{"compound": "BiCa₂Na₃Sb₂Yb", "space_group": "No. 38", "method": "r2SCAN+rVV10", "n(Yb 5d) per atom summed over filled states": 1.5, "n(Yb 4f) per atom summed over filled states": 13.9, "centroid of the occupied Yb 4f PDOS (E_VBM = 0) [eV]": -0.08, "n(Bi 6s) per atom summed over filled states": 1.7, "centroid of the occupied Bi 6s PDOS (E_VBM = 0) [eV]": -11.02, "n(Bi 6p) per atom summed over filled states": 4.6}
{"compound": "SrLa(BO3)2", "space_group": "C2/c", "method": "r²SCAN", "n(La 5d) per atom summed over filled states": 1.1, "mean energy of the filled lanthanum 5d states measured from the Fermi level [eV]": -3.17, "n(La 4f) per atom summed over filled states": 0.2, "mean energy of the filled lanthanum 4f states measured from the Fermi level [eV]": -2.06, "n(B 2p) per atom summed over filled states": 1.0, "mean energy of the filled boron 2p states measured from the Fermi level [eV]": -4.08}
{"compound": "La3SbAs", "space_group": "Pnma", "method": "r2SCAN+rVV10", "n(La 5d) per atom summed over filled states": 2.2, "mean energy of the filled lanthanum 5d states measured from the Fermi level [eV]": -2.00, "n(La 4f) per atom summed over filled states": 0.1, "mean energy of the filled lanthanum 4f states measured from the Fermi level [eV]": -1.87, "n(Sb 5s) per atom summed over filled states": 1.5, "mean energy of the filled antimony 5s states measured from the Fermi level [eV]": -9.34}
{"compound": "barium neodymium niobate", "space_group": "No. 225", "method": "r²SCAN", "n(Ba 5p) per atom summed over filled states": 5.9, "centroid of the occupied Ba 5p PDOS (E_VBM = 0) [eV]": -11.15, "n(Nd 5d) per atom summed over filled states": 1.4, "centroid of the occupied Nd 5d PDOS (E_VBM = 0) [eV]": -2.29, "n(Nb 4d) per atom summed over filled states": 2.5, "centroid of the occupied Nb 4d PDOS (E_VBM = 0) [eV]": -3.15}
{"compound": "Gd₂InPd₂", "space_group": "No. 127", "method": "r²SCAN", "n(Gd 5d) per atom summed over filled states": 2.0, "mean energy of the filled gadolinium 5d states measured from the Fermi level [eV]": -2.43, "n(Gd 4f) per atom summed over filled states": 7.1, "mean energy of the filled gadolinium 4f states measured from the Fermi level [eV]": -5.41, "n(Pd 4d) per atom summed over filled states": 9.3, "mean energy of the filled palladium 4d states measured from the Fermi level [eV]": -3.39}
{"compound": "C2H5O3Re", "space_group": "P21/c", "method": "r2SCAN+rVV10", "n(Re 5d) per atom summed over filled states": 4.0, "centroid of the occupied Re 5d PDOS (E_VBM = 0) [eV]": -3.77, "n(H 1s) per atom summed over filled states": 0.7, "centroid of the occupied H 1s PDOS (E_VBM = 0) [eV]": -3.58, "n(C 2p) per atom summed over filled states": 3.3, "centroid of the occupied C 2p PDOS (E_VBM = 0) [eV]": -2.79}
{"compound": "Sr3Ga2Al4", "space_group": "C2/m", "method": "r²SCAN", "n(Ga 4s) per atom summed over filled states": 1.2, "mean energy of the filled gallium 4s states measured from the Fermi level [eV]": -6.56, "n(Ga 4p) per atom summed over filled states": 2.6, "mean energy of the filled gallium 4p states measured from the Fermi level [eV]": -2.38, "n(Al 3p) per atom summed over filled states": 2.5, "mean energy of the filled aluminum 3p states measured from the Fermi level [eV]": -2.17}
{"compound": "Ge₂Pt₅Sr", "space_group": "No. 71", "method": "r²SCAN", "n(Pt 5d) per atom summed over filled states": 9.1, "mean energy of the filled platinum 5d states measured from the Fermi level [eV]": -3.57, "n(Ge 4s) per atom summed over filled states": 1.5, "mean energy of the filled germanium 4s states measured from the Fermi level [eV]": -9.70, "n(Ge 4p) per atom summed over filled states": 2.9, "mean energy of the filled germanium 4p states measured from the Fermi level [eV]": -4.73}
{"compound": "CoFe₂Ga₂IrTi₂", "space_group": "No. 115", "method": "r²SCAN", "n(Ti 3d) per atom summed over filled states": 2.9, "mean energy of the filled titanium 3d states measured from the Fermi level [eV]": -2.75, "n(Fe 3d) per atom summed over filled states": 7.0, "mean energy of the filled iron 3d states measured from the Fermi level [eV]": -1.75, "n(Co 3d) per atom summed over filled states": 7.9, "mean energy of the filled cobalt 3d states measured from the Fermi level [eV]": -2.29}
{"compound": "LuMo₄Na₅O₁₆", "space_group": "No. 88", "method": "r²SCAN", "n(O 2p) per atom summed over filled states": 4.8, "centroid of the occupied O 2p PDOS (E_VBM = 0) [eV]": -1.90}
{"compound": "Fe₂MnMo", "space_group": "No. 216", "method": "r²SCAN", "n(Mo 4d) per atom summed over filled states": 5.4, "mean energy of the filled molybdenum 4d states measured from the Fermi level [eV]": -3.06, "n(Mn 3d) per atom summed over filled states": 5.8, "mean energy of the filled manganese 3d states measured from the Fermi level [eV]": -2.07, "n(Fe 3d) per atom summed over filled states": 6.7, "mean energy of the filled iron 3d states measured from the Fermi level [eV]": -2.51}
{"compound": "AuCrO₄", "space_group": "No. 11", "method": "r2SCAN+U", "n(Au 5d) per atom summed over filled states": 9.0, "centroid of the occupied Au 5d PDOS (E_VBM = 0) [eV]": -3.75, "n(Cr 3d) per atom summed over filled states": 3.9, "centroid of the occupied Cr 3d PDOS (E_VBM = 0) [eV]": -5.07, "n(O 2p) per atom summed over filled states": 4.7, "centroid of the occupied O 2p PDOS (E_VBM = 0) [eV]": -4.30}
{"compound": "NaTa₂Te₄", "space_group": "No. 12", "method": "r2SCAN+rVV10", "n(Ta 5d) per atom summed over filled states": 4.1, "mean energy of the filled tantalum 5d states measured from the Fermi level [eV]": -2.17, "n(Te 5s) per atom summed over filled states": 1.8, "mean energy of the filled tellurium 5s states measured from the Fermi level [eV]": -11.27, "n(Te 5p) per atom summed over filled states": 4.4, "mean energy of the filled tellurium 5p states measured from the Fermi level [eV]": -2.90}
{"compound": "AgAlSc", "space_group": "No. 187", "method": "r²SCAN", "n(Sc 3d) per atom summed over filled states": 1.8, "mean energy of the filled scandium 3d states measured from the Fermi level [eV]": -1.67, "n(Ag 4d) per atom summed over filled states": 9.7, "mean energy of the filled silver 4d states measured from the Fermi level [eV]": -5.44, "n(Al 3p) per atom summed over filled states": 2.7, "mean energy of the filled aluminum 3p states measured from the Fermi level [eV]": -2.42}
{"compound": "Ba2RuOF6", "space_group": "Cc", "method": "r²SCAN", "n(F 2p) per atom summed over filled states": 5.7, "centroid of the occupied F 2p PDOS (E_VBM = 0) [eV]": -4.23}
{"compound": "MgO₆PtPu", "space_group": "No. 163", "method": "r²SCAN", "n(Pt 5d) per atom summed over filled states": 7.5, "centroid of the occupied Pt 5d PDOS (E_VBM = 0) [eV]": -4.37, "n(Pu 6d) per atom summed over filled states": 1.5, "centroid of the occupied Pu 6d PDOS (E_VBM = 0) [eV]": -4.61, "n(Pu 5f) per atom summed over filled states": 4.8, "centroid of the occupied Pu 5f PDOS (E_VBM = 0) [eV]": -1.85}
{"compound": "RuY₂Zn", "space_group": "No. 123", "method": "r²SCAN", "n(Y 4d) per atom summed over filled states": 2.2, "mean energy of the filled yttrium 4d states measured from the Fermi level [eV]": -1.85, "n(Ru 4d) per atom summed over filled states": 7.5, "mean energy of the filled ruthenium 4d states measured from the Fermi level [eV]": -1.77, "n(Zn 3d) per atom summed over filled states": 9.9, "mean energy of the filled zinc 3d states measured from the Fermi level [eV]": -7.22}
{"compound": "Ca(HSeO₃)₂·H₂O", "space_group": "No. 2", "method": "r²SCAN", "n(H 1s) per atom summed over filled states": 0.4, "centroid of the occupied H 1s PDOS (E_VBM = 0) [eV]": -6.52, "n(Se 4p) per atom summed over filled states": 2.1, "centroid of the occupied Se 4p PDOS (E_VBM = 0) [eV]": -4.57, "n(O 2p) per atom summed over filled states": 5.0, "centroid of the occupied O 2p PDOS (E_VBM = 0) [eV]": -2.78}
{"compound": "BaLaCrTiO6", "space_group": "F-43m", "method": "r2SCAN+U", "n(Cr 3d) per atom summed over filled states": 4.1, "centroid of the occupied Cr 3d PDOS (E_VBM = 0) [eV]": -2.45, "n(Ti 3d) per atom summed over filled states": 2.0, "centroid of the occupied Ti 3d PDOS (E_VBM = 0) [eV]": -4.10, "n(O 2p) per atom summed over filled states": 5.0, "centroid of the occupied O 2p PDOS (E_VBM = 0) [eV]": -3.12}
{"compound": "Sc2TiAuO", "space_group": "P4/mmm", "method": "r²SCAN", "n(Sc 3d) per atom summed over filled states": 1.9, "mean energy of the filled scandium 3d states measured from the Fermi level [eV]": -2.25, "n(Ti 3d) per atom summed over filled states": 2.8, "mean energy of the filled titanium 3d states measured from the Fermi level [eV]": -1.52, "n(Au 5d) per atom summed over filled states": 9.5, "mean energy of the filled gold 5d states measured from the Fermi level [eV]": -4.96}
{"compound": "InMgSn₃", "space_group": "No. 40", "method": "r²SCAN", "n(Sn 5p) per atom summed over filled states": 2.8, "mean energy of the filled tin 5p states measured from the Fermi level [eV]": -2.61}
{"compound": "Ce6Pa4O19", "space_group": "Cm", "method": "r²SCAN", "n(Pa 5f) per atom summed over filled states": 1.5, "mean energy of the filled protactinium 5f states measured from the Fermi level [eV]": -4.80, "n(O 2p) per atom summed over filled states": 4.7, "mean energy of the filled oxygen 2p states measured from the Fermi level [eV]": -5.08}
{"compound": "AlCu", "space_group": "No. 221", "method": "r²SCAN", "n(Cu 3d) per atom summed over filled states": 9.7, "mean energy of the filled copper 3d states measured from the Fermi level [eV]": -4.70, "n(Al 3p) per atom summed over filled states": 2.5, "mean energy of the filled aluminum 3p states measured from the Fermi level [eV]": -5.05}
{"compound": "ScMo", "space_group": "P4/nmm", "method": "r²SCAN", "n(Sc 3d) per atom summed over filled states": 1.8, "mean energy of the filled scandium 3d states measured from the Fermi level [eV]": -1.31, "n(Mo 4d) per atom summed over filled states": 5.4, "mean energy of the filled molybdenum 4d states measured from the Fermi level [eV]": -2.04}
{"compound": "La2MgZnTe5", "space_group": "Cmc21", "method": "r2SCAN+rVV10", "n(La 5d) per atom summed over filled states": 1.9, "n(La 4f) per atom summed over filled states": 0.2, "centroid of the occupied La 4f PDOS (E_VBM = 0) [eV]": -1.52, "n(Zn 3d) per atom summed over filled states": 10, "centroid of the occupied Zn 3d PDOS (E_VBM = 0) [eV]": -7.02, "n(Te 5s) per atom summed over filled states": 1.8}
{"compound": "C15H16Br2Cl2O4V", "space_group": "P2/c", "method": "r2SCAN+rVV10", "n(V 3d) per atom summed over filled states": 3.5, "centroid of the occupied V 3d PDOS (E_VBM = 0) [eV]": -1.74, "n(H 1s) per atom summed over filled states": 0.7, "centroid of the occupied H 1s PDOS (E_VBM = 0) [eV]": -6.34, "n(C 2p) per atom summed over filled states": 2.7, "centroid of the occupied C 2p PDOS (E_VBM = 0) [eV]": -5.61}
{"compound": "Ba₆Br₃HPd₂", "space_group": "No. 12", "method": "r2SCAN+rVV10", "n(Ba 5p) per atom summed over filled states": 5.9, "mean energy of the filled barium 5p states measured from the Fermi level [eV]": -14.60, "n(Pd 4d) per atom summed over filled states": 9.7, "mean energy of the filled palladium 4d states measured from the Fermi level [eV]": -3.18, "n(H 1s) per atom summed over filled states": 1.6, "mean energy of the filled hydrogen 1s states measured from the Fermi level [eV]": -4.18}
{"compound": "MgVZn₆", "space_group": "No. 123", "method": "r²SCAN", "n(V 3d) per atom summed over filled states": 4.3, "mean energy of the filled vanadium 3d states measured from the Fermi level [eV]": -1.38, "n(Zn 3d) per atom summed over filled states": 10, "mean energy of the filled zinc 3d states measured from the Fermi level [eV]": -7.59}
{"compound": "B₂Nb₅Sn", "space_group": "No. 140", "method": "r²SCAN", "n(Nb 4d) per atom summed over filled states": 4.2, "mean energy of the filled niobium 4d states measured from the Fermi level [eV]": -2.18, "n(Sn 5s) per atom summed over filled states": 1.2, "mean energy of the filled tin 5s states measured from the Fermi level [eV]": -8.39, "n(Sn 5p) per atom summed over filled states": 2.9, "mean energy of the filled tin 5p states measured from the Fermi level [eV]": -3.06}
{"compound": "C₁₆H₁₀N₄O₄", "space_group": "No. 2", "method": "r2SCAN+rVV10", "n(N 2p) per atom summed over filled states": 3.5, "centroid of the occupied N 2p PDOS (E_VBM = 0) [eV]": -2.70}
{"compound": "Au₂GaGeSr", "space_group": "No. 129", "method": "r²SCAN", "n(Au 5d) per atom summed over filled states": 9.6, "mean energy of the filled gold 5d states measured from the Fermi level [eV]": -5.09, "n(Ga 4s) per atom summed over filled states": 1.4, "mean energy of the filled gallium 4s states measured from the Fermi level [eV]": -6.32, "n(Ga 4p) per atom summed over filled states": 2.4, "mean energy of the filled gallium 4p states measured from the Fermi level [eV]": -3.09}
{"compound": "MoZr₃", "space_group": "No. 44", "method": "r²SCAN", "n(Zr 4d) per atom summed over filled states": 3.0, "mean energy of the filled zirconium 4d states measured from the Fermi level [eV]": -1.53, "n(Mo 4d) per atom summed over filled states": 5.5, "mean energy of the filled molybdenum 4d states measured from the Fermi level [eV]": -1.46}